Calculated properties

With the study of a defect in HSE06 (with r2SCAN+rVV10's lattice and size correction), we obtain for an interstitial nitrogen atom in SrCaMgP2 [Cmc21] a donor level below the CBM (HSE06) of 1.56 eV, a HSE06 defect acceptor level above the VBM of 0.70 eV and a deepest defect transition level measured from the nearer of the VBM and CBM (HSE06) of 0.70 eV. With a hydrogen-like model (on r2SCAN's band mass), we obtain for an interstitial hydrogen atom in Ag6SiO4(SO4) [I41/amd] (remark: a hydrogen-like estimate) a donor level below the CBM (HSE06) of 0.12 eV and a deepest defect transition level measured from the nearer of the VBM and CBM (HSE06) of 0.12 eV. Calculations on Mo on In's site in InAl2N3 [Cmc21] with the study of a defect in HSE06 (in r2SCAN's lattice) yield a donor level below the CBM (HSE06) of 0.03 eV and a deepest defect transition level measured from the nearer of the VBM and CBM (HSE06) of 1.51 eV. With the study of a defect in HSE06 (with r2SCAN's lattice and size correction), we obtain for a lanthanum atom occupying a barium lattice site in Ba4Sn3O10 [Cmce] a donor level below the CBM (HSE06) of 0.82 eV, a HSE06 defect acceptor level above the VBM of 3.91 eV and a deepest defect transition level measured from the nearer of the VBM and CBM (HSE06) of 0.82 eV. Calculations on an interstitial gold atom in Cu2GaAlTe4 [I-4] with the study of a defect in HSE06 (with r2SCAN+rVV10's lattice and size correction) yield a donor level below the CBM (HSE06) of 0.54 eV, a HSE06 defect acceptor level above the VBM of 1.35 eV and a deepest defect transition level measured from the nearer of the VBM and CBM (HSE06) of 0.54 eV. Calculations on a tungsten atom occupying a zirconium lattice site in ZrMo2O8 (zirconium molybdate) [C2/m] with the study of a defect in HSE06 (with r2SCAN+rVV10's lattice and size correction) yield a donor level below the CBM (HSE06) of 0.96 eV, a HSE06 defect acceptor level above the VBM of 3.90 eV and a deepest defect transition level measured from the nearer of the VBM and CBM (HSE06) of 1.33 eV. With a hydrogen-like model (on r2SCAN's band mass), we obtain for a silicon atom occupying a gallium lattice site in luzonite Ga3AlAs4 [P-43m] (remark: a hydrogen-like estimate) a donor level below the CBM (HSE06) of 0.01 eV and a deepest defect transition level measured from the nearer of the VBM and CBM (HSE06) of 0.01 eV. Calculations on a tin atom occupying an aluminum lattice site in SrAl2S4 (strontium thioaluminate) [Fddd] with the study of a defect in HSE06 (with r2SCAN's lattice and size correction) yield a donor level below the CBM (HSE06) of 2.14 eV, a HSE06 defect acceptor level above the VBM of 2.67 eV and a deepest defect transition level measured from the nearer of the VBM and CBM (HSE06) of 2.14 eV. With a hydrogen-like model (on r2SCAN+rVV10's band mass), we obtain for Sb vacancy in hexagonal antiperovskite Ba3SbN [P63/mmc] (remark: a hydrogen-like estimate) a donor level below the CBM (HSE06) of 0.01 eV. Calculations on Nb on Bi's site in Bi10Mo3O24 [C2] with the study of a defect in HSE06 (with r2SCAN's lattice and size correction) yield a donor level below the CBM (HSE06) of 0.78 eV and a deepest defect transition level measured from the nearer of the VBM and CBM (HSE06) of 1.20 eV. Calculations on a nitrogen atom occupying a silicon lattice site in 4H-silicon carbide with the study of a defect in HSE06 (with r2SCAN's lattice and size correction) yield a donor level below the CBM (HSE06) of 1.26 eV, a HSE06 defect acceptor level above the VBM of 2.17 eV and a deepest defect transition level measured from the nearer of the VBM and CBM (HSE06) of 1.26 eV. Calculations on a cadmium atom occupying a bismuth lattice site in Bi2Se2S [Pnma] with the study of a defect in HSE06 (with r2SCAN+rVV10's lattice and size correction) yield a donor level below the CBM (HSE06) of 0.91 eV, a HSE06 defect acceptor level above the VBM of 0.68 eV and a deepest defect transition level measured from the nearer of the VBM and CBM (HSE06) of 0.68 eV.